Within MEAM (force field), Mn2Fe3Ni2 (I4mm) (-3% biaxial strain in the (110) plane) is found to have an energy relative to the unstrained cell of 10.80 meV/atom and a mean in-plane stress, positive in tension of -5.364 GPa.
NbMo₈ (I4/mmm, no. 139) (-0.5% biaxial strain parallel to (001)) was studied in MACE-MPA-0 (machine-learned potential), where its energy relative to the unstrained cell equals 1.482 meV/atom and its mean in-plane stress, positive in tension equals -3.000 GPa.
LaMnNP (P4/nmm, no. 129) (+3% biaxial strain parallel to (001)) was studied in MACE-MPA-0 (machine-learned potential), where its energy relative to the unstrained cell equals 17.33 meV/atom and its mean in-plane stress, positive in tension equals 6.106 GPa.
Y2Ga2Se (R-3m) (-1.5% biaxial strain in the (0001) plane) was studied in PET-MAD-S 1.6 (machine-learned potential), where its energy relative to the unstrained cell equals 5.527 meV/atom and its mean in-plane stress, positive in tension equals -2.675 GPa.
Within DFT-PBEsol, LiAgAl₂Sn₂Se₈ (Imm2, no. 44) ([001] axis strained by +1.5%, remaining dimensions unchanged) is found to have an energy relative to the unstrained cell of 1.123 meV/atom and a uniaxial stress, positive in tension of 1.079 GPa.
Within PET-OMat-S (machine-learned potential), Na₃PuO₄ (Fmmm, no. 69) (+1.2% biaxial strain parallel to (001)) is found to have an energy relative to the unstrained cell of 1.419 meV/atom and a mean in-plane stress, positive in tension of 1.413 GPa.
PbSn₄Se₅ (C2/m, no. 12) (-1.2% biaxial strain parallel to (001)) was studied in GAM, where its energy relative to the unstrained cell equals 2.344 meV/atom and its mean in-plane stress, positive in tension equals -0.976 GPa.
Ag₂Al (Cmmm, no. 65) (+0.5% axial strain in the [010] direction) was studied in SevenNet-l3i5 (machine-learned potential), where its energy relative to the unstrained cell equals 0.059 meV/atom and its uniaxial stress, positive in tension equals 0.220 GPa.
PtCoCu₆ (P4/mmm, no. 123) (+2.4% biaxial (001) strain at constant perpendicular cell length) was studied in EAM (force field), where its energy relative to the unstrained cell equals 11.33 meV/atom and its mean in-plane stress, positive in tension equals 5.857 GPa.
chalcopyrite zinc tin arsenide (I-42d, no. 122) (+1.5% biaxial (001) strain at constant perpendicular cell length) was studied in DFT-PBEsol, where its energy relative to the unstrained cell equals 4.294 meV/atom and its mean in-plane stress, positive in tension equals 1.907 GPa.
Cd4Mg3S2Se5 (R3m) (+2.4% biaxial strain in the (11-20) plane, other dimensions held) was studied in SevenNet-l3i5+D3(BJ) (machine-learned potential), where its energy relative to the unstrained cell equals 11.79 meV/atom and its mean in-plane stress, positive in tension equals 3.583 GPa.
Within SevenNet-0 (machine-learned potential), Pb₅Mg₂Se₂Te₅ (R3m, no. 160) (+1.5% biaxial strain parallel to (0001)) is found to have an energy relative to the unstrained cell of 2.289 meV/atom and a mean in-plane stress, positive in tension of 0.772 GPa.
Within DFT-r2SCAN, Sc₂GeO₅ (C2/c, no. 15) (-2% axial strain in the [010] direction) is found to have an energy relative to the unstrained cell of 3.031 meV/atom and a uniaxial stress, positive in tension of -3.801 GPa.
Within rigid-ion Morse (force field), 2H-cuprous chromite (-1.5% biaxial strain parallel to (0001)) is found to have an energy relative to the unstrained cell of 5.002 meV/atom and a mean in-plane stress, positive in tension of -4.899 GPa.
Within DFT-PBEsol, Sc₃GaAl₄N₈ (Cm, no. 8) (+1% biaxial strain parallel to (010)) is found to have an energy relative to the unstrained cell of 1.939 meV/atom and a mean in-plane stress, positive in tension of 2.811 GPa.
Within MACE-MPA-0 (machine-learned potential), SrO₂ (strontium peroxide) (I4/mmm, no. 139) ([100] axis strained by +2%, remaining dimensions unchanged) is found to have an energy relative to the unstrained cell of 2.885 meV/atom and a uniaxial stress, positive in tension of 3.140 GPa.
CSi5 (C222) (+3% biaxial strain in the (010) plane) was studied in GFN1-xTB (tight binding), where its energy relative to the unstrained cell equals 15.80 meV/atom and its mean in-plane stress, positive in tension equals 4.603 GPa.
Within PET-MAD-S 1.6 (machine-learned potential), InGaBi₂ (C2/m, no. 12) (+2.4% biaxial (001) strain at constant perpendicular cell length) is found to have an energy relative to the unstrained cell of 8.307 meV/atom and a mean in-plane stress, positive in tension of 1.836 GPa.
Within SevenNet-0 (machine-learned potential), OsTlBr₆ (R-3m, no. 166) ([11-20] axis strained by +1.5%, remaining dimensions unchanged) is found to have an energy relative to the unstrained cell of 0.156 meV/atom and a uniaxial stress, positive in tension of 0.091 GPa.
CuGa₄AlTe₈ (P-42m, no. 111) (-1.5% axial strain in the [001] direction) was studied in PET-OMat-S (machine-learned potential), where its energy relative to the unstrained cell equals 0.673 meV/atom and its uniaxial stress, positive in tension equals -0.488 GPa.
Within DFT-r2SCAN, SnGeSe₂ (C2/m, no. 12) (+1% axial strain in the [0001] direction) is found to have an energy relative to the unstrained cell of 0.443 meV/atom and a uniaxial stress, positive in tension of 0.677 GPa.
Within WC, CoNiP (P4/nmm) (+3% biaxial strain in the (100) plane, other dimensions held) is found to have an energy relative to the unstrained cell of 31.39 meV/atom and a mean in-plane stress, positive in tension of 13.98 GPa.
RhCo₄Ga₅ (P4/mmm, no. 123) (-1% axial strain in the [001] direction) was studied in SevenNet-l3i5 (machine-learned potential), where its energy relative to the unstrained cell equals 0.331 meV/atom and its uniaxial stress, positive in tension equals -0.865 GPa.
Within Tersoff (force field), SiGe4 (R-3m) (-2% biaxial strain in the (11-20) plane) is found to have an energy relative to the unstrained cell of 10.47 meV/atom and a mean in-plane stress, positive in tension of -3.919 GPa.
Cs₃RhF₆ (C2/m, no. 12) (+1% axial strain in the [010] direction) was studied in DFT-r2SCAN, where its energy relative to the unstrained cell equals 0.058 meV/atom and its uniaxial stress, positive in tension equals 0.218 GPa.
MoPt₃Cu₂ (P4/mmm, no. 123) (-1% biaxial strain parallel to (001)) was studied in EAM (force field), where its energy relative to the unstrained cell equals 1.079 meV/atom and its mean in-plane stress, positive in tension equals -1.269 GPa.
Within PET-MAD-S 1.6 (machine-learned potential), Mo₂VSi₂ (P4/mbm, no. 127) (+2.4% biaxial (001) strain at constant perpendicular cell length) is found to have an energy relative to the unstrained cell of 22.23 meV/atom and a mean in-plane stress, positive in tension of 10.11 GPa.
Cs₂Mg₂KTlTe₄ (Cm, no. 8) ([100], [010] shear strain component = +4.5%) was studied in MACE-MPA-0 (machine-learned potential), where its energy relative to the unstrained cell equals 2.959 meV/atom and its shear stress equals 0.480 GPa.
Ga₇P₅Sb₂ (R3m, no. 160) (+1.5% biaxial (10-10) strain at constant perpendicular cell length) was studied in DFT-PBEsol, where its energy relative to the unstrained cell equals 4.623 meV/atom and its mean in-plane stress, positive in tension equals 2.372 GPa.
Ca₃RhCu (P2₁/m, no. 11) (+0.8% biaxial strain parallel to (100)) was studied in MACE-MPA-0 (machine-learned potential), where its energy relative to the unstrained cell equals 0.509 meV/atom and its mean in-plane stress, positive in tension equals 0.378 GPa.
Within PET-OMAD-S (machine-learned potential), Sc₃AlN₄ (P2/m, no. 10) (+0.75% biaxial strain parallel to (100)) is found to have an energy relative to the unstrained cell of 1.612 meV/atom and a mean in-plane stress, positive in tension of 3.311 GPa.
Fe₂Co₂Cu₅Au₃ (Cm, no. 8) (-1% biaxial strain parallel to (001)) was studied in EAM (force field), where its energy relative to the unstrained cell equals 0.507 meV/atom and its mean in-plane stress, positive in tension equals -0.659 GPa.